First-principles data

According to DFT-PBEsol, KBr (Fm-3m) (on the lattice of KCl) has a calculated band gap of 4.7 eV. As measured, unstrained KBr (phase not stated) has a band gap of 7.4 eV (from Wannier series limit, n=1 and 2 lines, optical exciton series).
According to PBEsol+D3(BJ), MgSn5O6 (P4mm) has a calculated band gap of 0.4 eV.
At the B3LYP level, NiClI (R3m) shows a calculated band gap of 2.1 eV.
At the PBE0@PBE level, a sheet of aluminum trichloride (AlCl3) (under an in-plane biaxial strain of +2%) shows a calculated band gap of 7.8 eV.
At the PW91 level, Cs4SnTeS3 (Cm) (Cm site ordering, fraction of unlike pairs = 50%) shows a calculated band gap of 1.9 eV.
At the DFT-PBE level, bismuthinite (bismuth trisulfide) shows a calculated band gap of 1.4 eV. In experiments on Bi2S3 (Pnma), the band gap is 1.3 eV (orthorhombic).
According to DFT-r2SCAN, Ta3Al (Pm-3n) has a calculated band gap of 0.0 eV. Measurements on Ta3Al (phase not stated) find a band gap of 0 eV (metallic, no gap).
According to DFT-r2SCAN, InGaAl2N4 (Pm) has a calculated band gap of 2.3 eV.
At the DFT-HSE06 level, rutile zinc difluoride (under 2.5 GPa pressure) shows a calculated band gap of 6.1 eV. As measured, ZnF2 (P42/mnm) at ambient pressure has a band gap of 7.0 eV.
According to revPBE, Cs2BiPb3 (R-3m) has a calculated band gap of 0.0 eV.
At the PW91 level, Ti2CN (Pmm2) (under biaxial strain of +2.4% in the (100) plane) shows a calculated band gap of 0.0 eV.
According to AM05, ScAlO3 (R32) has a calculated band gap of 4.2 eV.
According to DFT-PBE, klockmannite copper monoselenide (under biaxial strain of -0.75% in the (0001) plane) has a calculated band gap of 0.0 eV.
At the DFT-r2SCAN level, Cu2InGaS4 (I-4) shows a calculated band gap of 0.8 eV.
At the HSEsol level, GeSi7 (Pm) (on the lattice of SnSi7) shows a calculated band gap of 0.9 eV.
According to DFT-HSE06, CdZnSeTe (P3m1) (+1% biaxial strain in the (0001) plane, other dimensions held) has a calculated band gap of 0.5 eV.
According to DFT-HSE06, ScGaN2 (R-3m) (under biaxial strain of -1% in the (0001) plane) has a calculated band gap of 2.7 eV.
According to DFT-PBE, LiBiO2 (P4mm) (+4.5% equibiaxial strain in (100), other strain components zero) has a calculated band gap of 1.4 eV.
At the DFT (LDA) level, MoSeTe (P63mc) shows a calculated band gap of 0.6 eV.
At the PBE0 level, ScCu2InO4 (P-3m1) shows a calculated band gap of 2.7 eV.
At the DFT-PBEsol level, zinc aluminate spinel (under biaxial strain of -1.2% in the (001) plane) shows a calculated band gap of 4.0 eV.
According to r2SCAN+rVV10, In3AlSb2As2 (R3m) has a calculated band gap of 0.0 eV.
According to DFT-HSE06, In2PAs (P-4m2) has a calculated band gap of 0.9 eV.
At the RPBE level, MoSn3S8 (R-3m) (remark: doubtful: the run may have ended in a false, metastable or unconverged electronic or spin state) shows a calculated band gap of 0.0 eV.
According to DFT-PBE, zinc metasilicate (ZnSiO3) (Ibam) (under biaxial strain of -1.5% in the (001) plane) has a calculated band gap of 3.7 eV.
At the HSE06@PBE level, Rh2O3(II)-type gallia (under biaxial strain of +1.2% in the (001) plane) shows a calculated band gap of 3.8 eV. As measured, unstrained Ga2O3 (β, C2/m) has a band gap of 4.7 eV (approximate).
At the HSE03 level, PZT 50/50 (Pb2ZrTiO6) (P4/mmm) shows a calculated band gap of 3.1 eV.
According to DFT (LDA), CaRu2PAs (I4mm) (lattice fixed to that of CaFe2PAs) has a calculated band gap of 0.0 eV.
According to HSE06@PBE, YLuSi2O7 (C2) (-0.8% [001] uniaxial strain) has a calculated band gap of 6.6 eV.
According to WC, B2 CoGa (Pm-3m) (uniaxial [111] strain of +1.6%, laterally clamped) has a calculated band gap of 0.0 eV.
At the DFT (LDA) level, InGaTe2 (I222) (at 2 GPa) shows a calculated band gap of 0.0 eV.
At the HSEsol level, K4ZnP2 (R-3m) (on the lattice of K4CdP2) shows a calculated band gap of 1.5 eV.